DFT results

La₄N₂S₃ (C2/c)
functional: r²SCAN
shortest N–X distance (X in the first shell): 2.347 Å
longest N bond length in the first coordination shell: 2.394 Å

ZnInAlTe4 (I-4)
functional: PET-MAD-S 1.6 (machine-learned potential)
minimum optical phonon frequency ω_min at the Γ point (imaginary modes negative): 59.08 cm^-1
lattice thermal conductivity (κxx + κyy + κzz)/3 at room temperature: 5.029 W/m·K
in-plane (⊥ c) lattice thermal conductivity at room temperature: 4.635 W/m·K
lattice thermal conductivity parallel to c (300 K): 5.818 W/m·K
directionally averaged lattice thermal conductivity at room temperature without isotope scattering: 5.123 W/m·K